{"formula": "BeZn3SeTe3 (010) surface", "sg": "Cm, no. 8", "case": "film thickness 10.3 Å", "xc": "HSE06", "EA [eV]": 3.1}
{"formula": "Ge5Si4C (11-20) surface", "sg": "R3m, no. 160", "case": "film thickness 5.7 Å", "xc": "mBEEF", "remark": "doubtful: it includes the strain energy of another functional's geometry", "surface energy [J/m²]": 0.9}
{"formula": "SrYIr4", "sg": "F-43m, no. 216", "case": "substitutional scandium on the yttrium site, substituted fraction x = 1/4", "xc": "mBEEF", "density of states within about 0.4 eV of the Fermi energy [states/eV per atom]": 0.761}
{"formula": "Sc3InS", "sg": "Pm-3m, no. 221", "case": "neutral hydrogen at an interstitial site, 40-atom host supercell", "xc": "PBEsol", "density of states within about 0.4 eV of the Fermi energy [states/eV per atom]": 0.587}
{"formula": "Ca2Pt3InGa4", "sg": "P-4m2, no. 115", "case": "neutral platinum-site vacancy (8-fold site), 30-atom cell, chemical potentials of the pure elements", "xc": "HSE06", "remark": "doubtful: it includes the strain energy of another functional's geometry", "defect formation energy [eV]": 2.0}
{"formula": "Cd2Zn3SSe4", "sg": "C2", "case": "(100) surface, 9.1 Å film", "xc": "HSE06", "IP [eV]": 6.0}
{"formula": "NbFe2Te3", "sg": "P21/m, no. 11", "xc": "r2SCAN+rVV10", "density of states within about 0.4 eV of the Fermi energy [states/eV per atom]": 0.347, "spin polarization near the Fermi level [%]": -44.46, "largest local spin magnetic moment μ_spin [Bohr magnetons]": 2.846}
{"formula": "ordered CdSe0.125Te0.875", "sg": "P3m1, no. 156", "case": "substitutional arsenic on the selenium site, substituted fraction x = 1/4", "xc": "MACE-MPA-0 (machine-learned potential)", "substitutional energy [eV]": 1.1}
{"formula": "TiTa5Al2C4", "sg": "P3m1, no. 156", "xc": "HSE12", "density of states within about 0.4 eV of the Fermi energy [states/eV per atom]": 0.188}
{"formula": "V15Mn", "sg": "Cmmm, no. 65", "case": "substitutional iron on the vanadium site (site 1 of 7), substituted fraction x = 1/30", "xc": "r2SCAN", "density of states within about 0.4 eV of the Fermi energy [states/eV per atom]": 1.330}
{"formula": "Ti4Rh5Cu", "sg": "P4/mmm, no. 123", "case": "substitutional cobalt on the copper site, substituted fraction x = 1/4", "xc": "PBEsol", "substitutional energy [eV]": 0.9}
{"formula": "Ca2HgBr6", "sg": "C2/m, no. 12", "case": "neutral mercury antisite on the calcium site, 27-atom host supercell", "xc": "rVV10", "remark": "doubtful", "theoretical largest gap near EF [eV]": 1.721}
{"formula": "BaCaZn", "sg": "I4mm, no. 107", "xc": "LDA", "bulk modulus [GPa]": 28}
{"formula": "V4GaGeC2 (11-20) surface", "sg": "P-6m2, no. 187", "case": "film thickness 4.4 Å", "xc": "HSE06", "density of states within about 0.2 eV of the Fermi energy [states/eV per atom]": 0.163}
{"formula": "TiAl3", "sg": "I4/mmm, no. 139", "case": "substitutional magnesium on the titanium site (site 1 of 2), Mg doping level: 12.5%", "xc": "r2SCAN", "unit-cell edge length a [Å]": 3.865, "lattice constant c [Å]": 33.81, "average of the 12 shortest interatomic distances from the doping site [Å]": 2.842, "lattice volume change on a per-atom basis [%]": 1.230}
{"formula": "Fe6Ga2Al", "sg": "C2/m, no. 12", "case": "neutral aluminum antisite on the gallium site, 27-atom cell, chemical potentials of the pure elements", "xc": "PET-OMat-S (machine-learned potential)", "defect formation energy [eV]": -0.3}
{"formula": "TlF3 (010) surface", "sg": "Pnma, no. 62", "case": "film thickness 10.6 Å", "xc": "r2SCAN", "IP [eV]": 10.1}
{"formula": "Co3AlSi5", "sg": "C2/c, no. 15", "xc": "OFR2", "remark": "doubtful: it includes the strain energy of another functional's geometry", "formation enthalpy [eV/atom]": -0.5}
{"formula": "Fe2CoNi (11-20) surface", "sg": "R3m, no. 160", "case": "film thickness 3.7 Å", "xc": "PBEsol", "surface energy [J/m²]": 2.7}
{"formula": "Ga3AlP2Sb2 (11-20) surface", "sg": "R3m, no. 160", "case": "film thickness 8.2 Å", "xc": "BEEF-vdW", "EA [eV]": 4.1}
{"formula": "MoCo", "sg": "Pmma, no. 51", "xc": "PBEsol", "density of states within about 0.4 eV of the Fermi energy [states/eV per atom]": 0.984}
{"formula": "La4Pt3Ni", "sg": "Pmm2, no. 25", "case": "substitutional palladium on the nickel site, substituted fraction x = 1/4", "xc": "r2SCAN", "unit-cell edge length a [Å]": 3.972, "lattice parameter b [Å]": 4.497, "lattice constant c [Å]": 11.16, "average of the 9 shortest interatomic distances from the doping site [Å]": 3.094, "lattice volume change on a per-atom basis [%]": 0.609}
{"formula": "Y2PdAu3Zn10", "sg": "Cm, no. 8", "xc": "PBEsol", "density ρ [g cm⁻³]": 9.272, "mean distance to the closest neighbouring atom [Å]": 2.606, "unit-cell edge length a [Å]": 10.64, "lattice parameter b [Å]": 7.502, "lattice constant c [Å]": 7.308, "lattice angle β of the conventional cell [°]": 110.2}
{"formula": "Ge13Si", "sg": "R3, no. 146", "case": "substitutional phosphorus on the germanium site (site 5 of 5), substituted fraction x = 1/52", "xc": "HSE06", "remark": "doubtful", "substitutional energy [eV]": 0.8}